Simulation summary

TM run on Y4BiTe3 in I4/mmm finished: density of states within about 0.4 eV of the Fermi level = 0.528 states/eV per atom
HSE06 run on RhNaK2H6 in P-3m1, neutral V_K, 30-atom simulation cell, with respect to the elemental phases (remark: doubtful: it includes the strain energy of another functional's geometry) finished: formation energy = 3.90 eV
HSE06 run on PdPt2Fe3(101) in P4/mmm, film 10.4 angstroms in thickness finished: density of states within about 0.2 eV of the Fermi level = 0.386 states/eV per atom, spin polarisation near the Fermi level = -37.53 %, largest spin moment on one atom = 3.482 μB
r²SCAN run on InZnCaBa in F-43m, neutral V_Zn, 32-site supercell finished: mean outward shift of the defect site's first shell of neighbours = 0.036 Å, largest shift of a host atom = 0.087 Å